Computed values

With r2SCAN ΔSCF on r2SCAN+rVV10 geometries, we obtain for a surface Hf atom (bonded to 6 O, and to O of the adsorbate; 2.0 Å below the adsorbate-free surface's top heavy atom) beside intact adsorbed iPrOH on hydroxylated monoclinic HfO2(-111), with 2.3 terminal OH, 2.3 bridging OH and 2.3 H2O per nm² (coverage 0.76 per nm²) (remark: its lab check passed, but had no case like this; less sure for a transition metal in a compound) a core-level Hf 4f7/2 binding-energy shift (relative to the substrate's own line) of 0.28 eV, an initial-state part of the Hf 4f7/2 shift (relative to the substrate's own line) of 0.17 eV and a final-state (screening) part of the Hf 4f7/2 shift (relative to the substrate's own line) of 0.11 eV.

With r2SCAN meta-GGA, we obtain for an unsupported nanowire of diameter 1.01 nm with its axis along [100], made of AlTi (P4/mmm, tetragonal) (four-atom-cell indices, 20 atoms/period as Al₁₀Ti₁₀, 300 K, current along the axis, decomposed by projection onto atom-centred spheres) (remark: magnetic here, unlike the bulk, perhaps spuriously) a share of the ballistic conductance (on the undercoordinated atoms) of 84.0 %.

Calculations on the vacancy-germanium pair (V(N)–Ge(Al)) in wurtzite AlN (P6₃mc, hexagonal) (N↑ − N↓ equivalent to 1 μB at q = +1 and 0 μB at q = 0) with HSE06 hybrid DFT (remark: such energies were too low in their lab check) yield a vertical emission energy if radiative (electron capture at charge +1) of 1.39 eV, a vertical photoionization energy (electron release from charge 0) of 3.00 eV, a vertical emission energy if radiative (hole capture at charge 0) of 2.59 eV and a vertical photoionization energy (hole release from charge +1) of 4.20 eV.

Calculations on Cr at the Mo(001)/TiN(001) coincidence interface (Mo-site substitutional solute 1.8 Å off the interface plane, 1 solute per 0.79 nm², 8:9 surface-cell ratio, 45° in-plane rotation, TiN under -0.7% and -0.7% strain) with r2SCAN meta-GGA (remark: not checked against measurements; an idealized interface, with no sites tried inside the TiN) yield a segregation energy from a substitutional site in bulk Mo (negative if bound) of -0.91 eV.

Calculations on NH₃(ad) → NH₂(ad) + H(ad) on EtCp/Mo(110) (EtCp precoverage 2.3 × 10¹⁴ cm⁻²) (1.75 nm² surface supercell) with harmonic transition-state theory on optB88-vdW//rev-vdW-DF2 (remark: the same calculation in rev-vdW-DF2 missed its lab check on clean surfaces' barriers; any barrier to entering the layer is left out) yield a log10 of the reaction probability per collision from the gas (300 °C, if the layer doesn't block it) of -3.2.

With CCSD(T)//ωB97X-D3(BJ), we obtain for the exchange reaction Pt(CH₃)Cl(CO)₂(g) + Al(CH₃)₃(g) → Pt(CH₃)₂(CO)₂(g) + Al(CH₃)₂Cl(g) (remark: not checked against measurements) a reaction enthalpy at 298 K of -77.6 kJ/mol.

Calculations on a surface Al atom (bonded to 3 O, and to N of the adsorbate; 0.3 Å above the adsorbate-free surface's top heavy atom; one of 2 alike) beside intact adsorbed Ta(NtBu)(NEt2)3 on clean α-Al₂O₃(0001) slab (surface coverage 0.73 nm⁻²) with r2SCAN ΔSCF on r2SCAN+rVV10 geometries (remark: its lab check passed, but had no case like this; partly dissociated, with a bond stretched by over 18%; its calibration, in a metal, may not carry over) yield a core-level Al 2p3/2 binding energy (from the vacuum level of the adsorbate-free surface, calibrated to one measured line) of 77.65 eV.

Calculations on Ag on Y's site in rhombohedral YOF (R-3m) (with the pure elements as reservoirs) with HSE06 hybrid DFT (remark: a hybrid suits this metal reservoir poorly; not checked against measurements) yield a formation energy with Fermi level in mid gap of 9.33 eV, a most stable charge with Fermi level in mid gap of -2 e, a formation energy with Fermi level at valence band top (charge +2) of 9.26 eV, a formation energy with Fermi level at valence band top (charge 0) of 11.86 eV, a formation energy with Fermi level at valence band top (charge -1) of 13.46 eV and a formation energy with Fermi level at valence band top (charge -2) of 15.97 eV.

With rev-vdW-DF2, we obtain for cod* -> cyclo[CH₂CH₂CHCHCH₂CHCHCH]* + H* on rhodium (100) (cod: 1,5-cyclooctadiene) (remark: not checked against measurements) a reaction energy (each species adsorbed separately) of -0.54 eV.

With HSE06 hybrid DFT, we obtain for Ca on Zr's site next to Ti on Zr's site in monoclinic ZrO2 (P21/c) (in its lowest form at each charge) (remark: the pair may not be bound; the supercell may bias an open shell's anisotropy; not checked against measurements) a transition level above the valence band top at a hydrostatic volume change of -1.5% (-2/-3) of 4.422 eV, a transition level above the valence band top at a hydrostatic volume change of +1.5% (-2/-3) of 4.307 eV, a transition level above the valence band top at -2% biaxial strain in the (001) plane (-2/-3) of 4.652 eV, a transition level above the valence band top at +2% biaxial strain in the (001) plane (-2/-3) of 4.137 eV, a transition level above the valence band top at -1% strain under uniaxial stress along [100] (-2/-3) of 4.413 eV and a transition level above the valence band top at +1% strain under uniaxial stress along [100] (-2/-3) of 4.301 eV.

Calculations on NbF₅(ads) → NbF₄(ads) + F(ads) on NbSi₂(10-12) (Si termination, H precoverage 9.8 nm⁻²) (1.53 nm² surface supercell) with harmonic transition-state theory on optB88-vdW//rev-vdW-DF2 (remark: the same calculation in rev-vdW-DF2 missed its lab check on clean surfaces' barriers; it may split as it lands; the layer rearranges into a higher form than its reference, and a lower one may exist; may be too fast, as any rise to the separated fragments isn't counted) yield a log10 of the forward rate constant in s⁻¹ (200 °C) of 6.6, a log10 of the forward rate constant in s⁻¹ (300 °C) of 7.4 and a log10 of the forward rate constant in s⁻¹ (400 °C) of 8.0.

With HISS, we obtain for the hydrogen-beryllium pair (Hᵢ–Be(C)) in diamond (C) (N↑ − N↓ equivalent to 1 μB at q = 0 and 0 μB at q = -1) (remark: from an extrapolated curve; such barriers missed their lab check, and real ones can be far lower) a classical capture barrier from the configuration-coordinate curves (hole capture at charge -1) of 0.50 eV.

With r2SCAN meta-GGA, we obtain for an In atom (bonded to 6 O at 2.09 to 2.37 Å) (the higher in coupling of 2 such) in amorphous In-Ga-Zn oxide (In:Ga:Zn = 3:1:1) (defect-free, quenched sample 6) (remark: such values missed their lab check, which had only other elements; a learned potential made the glass) a quadrupole coupling C_Q of ¹¹⁵In of 218 MHz and a field-gradient asymmetry η of 0.63.

Calculations on one impact of a neutral 5 eV F atom on Si(100)-(2×1), with one Cl on each dimer atom (incident along the normal, on a line that passes 1.91 Å from Si 1.2 Å below the top and 0.14 Å from Si 2.5 Å below the top, slab at 0 K, depths below the host's highest atom, negative above it) with r2SCAN molecular dynamics (remark: the total energy wasn't well conserved; one trajectory, not a mean) yield a gain in potential energy (at 1.2 fs) of -0.46 eV, a gain in potential energy (at 9.7 fs) of -0.47 eV, a gain in potential energy (at 18.1 fs) of -0.46 eV, a gain in potential energy (at 26.6 fs) of -0.50 eV, a gain in potential energy (at 34.9 fs) of -0.78 eV and a gain in potential energy (at 42.9 fs) of -1.54 eV.

Calculations on the band of the skeletal bend at Si bonded to three C and O (mixed with the motion of the slab's own bonds; one mode per cell) at the reacting site after the step O-H* + SiMe3(NMe2) → O-SiMe3* + HNMe2 on Si0.5Ge0.5(100), with OH on each dimer's Si and H on its Ge, on alternate sides of the row (1.2 nm² cell) with DFT (PBEsol) (remark: not checked against measurements; one random arrangement of the alloy; the product may have lower forms) yield an infrared intensity (per cell, field normal to the surface) of 2.6 km/mol.

With PBEsol on rescaled r2SCAN geometries, we obtain for diffusion of interstitial bromine in NTa₂ (P-31m, trigonal) (remark: not checked against measurements; the lowest interstitial has a host atom off its site, which may take a high barrier to reach; in the undisturbed crystal it would dissolve less, bind to vacancies more strongly and perhaps move faster; the small cell strains the interstitial, raising its energy; the small cell strains the saddle, raising its energy; reaching this path from the most stable site may cost more) a migration barrier for diffusion within the (001) plane (without zero-point energy) of 0.53 eV and a migration barrier for diffusion within the (001) plane (with zero-point energy from r2SCAN) of 0.52 eV.